{"formula": "HfGaAl", "sg": "P4/nmm", "xc": "DFT-PBEsol", "density of states within about 0.2 eV of the Fermi level [states/eV per atom]": 0.386}
{"formula": "HfWSi", "sg": "Pnma", "case": "Zn substituting for W, 1 in 8", "xc": "SevenNet-l3i5 (machine-learned potential)", "substitution energy [eV]": 0.40}
{"formula": "Ni₁₀HgAu", "sg": "C2/m", "xc": "DFT-r2SCAN", "remark": "doubtful", "transverse speed of sound in a polycrystal [km/s]": 2.615, "elastic Debye temperature [K]": 381.3}
{"formula": "Zr₄PtGa₃", "sg": "Pmm2", "case": "neutral Ga antisite on the Pt site, 32-atom simulation cell", "xc": "DFT-HSE06", "density of states within about 0.4 eV of the Fermi level [states/eV per atom]": 0.531}
{"formula": "Ti3Te", "sg": "Pm-3n", "case": "neutral B interstitial, 32-atom cell", "xc": "vdW-DF3-opt2", "density of states within about 0.4 eV of the Fermi level [states/eV per atom]": 1.238}
{"formula": "MnCrCo₂Ge₂", "sg": "C2/m", "xc": "PBEsol+DMFT", "calculated band gap [eV]": 0.00}
{"formula": "CsK₂CdF₅", "sg": "Immm", "xc": "DFT-r2SCAN", "lattice constant a [Å]": 4.366, "lattice constant b [Å]": 6.417, "lattice constant c [Å]": 12.49}
{"formula": "Mg2Cd2HgTe5", "sg": "C2", "case": "neutral Te vacancy (next to 1 Cd, 1 Hg and 2 Mg), 30-atom cell", "xc": "DFT-HSE06", "mean outward shift of the defect site's first shell of neighbours [Å]": -0.176, "largest shift of a host atom [Å]": 1.854}
{"formula": "Si₂S₃O", "sg": "C2", "xc": "revTPSS", "energy of mixing from SiS2 and SiO2 in the I-42d structure [meV/atom]": 65.91}
{"formula": "Ti₃Ni₄Si₄", "sg": "Immm", "xc": "DFT-PBEsol", "volume [Å³ per atom]": 12.7}
{"formula": "Pt2IBr2Cl3", "sg": "Cc", "xc": "DFT-PBEsol", "remark": "doubtful", "hole mass (harmonic mean over directions) [m_e]": 4.820}
{"formula": "Ta4SiC2", "sg": "Cmcm", "case": "neutral H interstitial, 42-atom cell", "xc": "DFT-r2SCAN", "density of states within about 0.4 eV of the Fermi level [states/eV per atom]": 0.353}
{"formula": "Mn4Co5Ga", "sg": "P4/mmm", "case": "Ni substituting for Co (next to 6 Co and 8 Mn), 1 in 20", "xc": "DFT-PBEsol", "density of states within about 0.4 eV of the Fermi level [states/eV per atom]": 0.806, "spin polarisation near the Fermi level [%]": 65.14, "net spin moment of the cell [μB]": 65.66, "largest spin moment on one atom [μB]": 2.849}
{"formula": "RuIr₂NiAl₄", "sg": "P4mm", "case": "(110) surface plane, film 6.3 angstroms in thickness", "xc": "DFT-PBEsol", "work function [eV]": 4.99}
{"formula": "RuGa₂", "sg": "Fddd", "case": "Pb at the Ga position, 1 out of 32", "xc": "optB88-vdW", "calculated gap between filled and empty levels [eV]": 0.000}
{"formula": "HfZr₂TiN₄", "sg": "P3m1", "xc": "DFT-PBEsol", "remark": "without LO-TO splitting", "top optical phonon [cm⁻¹]": 666}